Q: What does rev-vdW-DF2 give for the surface reaction NH3(ad) → NH2(ad) + H(ad) on ethylbenzene-modified Mo(321) (1.2 molecules nm⁻²) (1.67 nm² cell, PhEt: ethylbenzene)?
A: The d_TS(N-H), breaking bond is 1.36 Å, the rigid-slab imaginary frequency at the first-order saddle point, given as a positive number is 1244 1/cm, the net QTAIM charge on the adsorbate in the transition state is -0.31 e and the zero-point energy correction to the forward activation energy is -0.16 eV.

Task: estimate the rev-vdW-DF2 result for NH2NH(ads) → NH2N(ads) + H(ads) on the Ir(100) surface.
Answer: d_TS(N-H), breaking bond 1.38 Å, rigid-slab imaginary frequency at the first-order saddle point, given as a positive number 1416 1/cm, net QTAIM charge on the adsorbate in the transition state -0.21 e and zero-point energy correction to the forward activation energy -0.27 eV

Q: What does rev-vdW-DF2 give for NH3(ads) → NH2(ads) + H(ads) on the Rh(100) surface?
A: The d_TS(N-H), breaking bond is 1.43 Å, the rigid-slab imaginary frequency at the first-order saddle point, given as a positive number is 1097 1/cm, the net QTAIM charge on the adsorbate in the transition state is -0.03 e and the zero-point energy correction to the forward activation energy is -0.16 eV.